Crystal, System, Functional, Remark, Initial-state Ga 1s binding-energy shift (relative to its element's mean in the defect-free film) [eV], Initial-state Ga 1s binding-energy shift (relative to the same atom without the defect) [eV]
amorphous InGaZnO4 (cooled at 3 K/ps), "Ga atom (bonded to 4 O; 2.80 Å from the defect) at an O vacancy (charge +2; the missing O was bonded to 3 In; nearest metals In at 2.3 Å, In at 2.6 Å, In at 2.7 Å, Ga at 2.8 Å and Ga at 3.1 Å)", r2SCAN meta-GGA, "not checked against measurements; a learned potential made the glass; without the cell's charged background, about 0.2 eV higher per unit of positive charge; with the core hole its sign may differ", -0.02, 0.10
non-crystalline Ga2O3, "Ga atom (bonded to 5 O; 2.70 Å from the defect) at an O vacancy (charge +2; the missing O was bonded to 3 Ga; nearest metals Ga at 2.0 Å, Ga at 2.1 Å, Ga at 2.7 Å, Ga at 3.0 Å and Ga at 3.0 Å)", r2SCAN meta-GGA, "not checked against measurements; a learned potential made the glass; without the cell's charged background, about 0.2 eV higher per unit of positive charge; with the core hole its sign may differ", -0.16, 0.38